Calculated properties

| Compound | Space group | Theory | Result |
|---|---|---|---|
| Rb3VOF5 | I4mm | r²SCAN+U | electron effective mass 12.00 electron masses |
| Ba3Al3Si2 | Cmcm | r²SCAN | wavelength (dip in reflectance) 450 nm; reflectance (dip in reflectance) 41 % |
| orthorhombic Zn5MnO10B2 | Pmc2_1, #26 | HSE | calculated least direct gap 0.19 eV |
| C9H13N5O3 | P-1 | r²SCAN+rVV10 | electron density of states mass 7.3 m_e; effective density of conduction states at 300 K 5e+20 per cm³; distance to the next conduction band 0.26 eV; hole mass 13 m_e; hole density of states mass 9.8 m_e; effective density of valence states at 300 K 7.7e+20 per cm³ |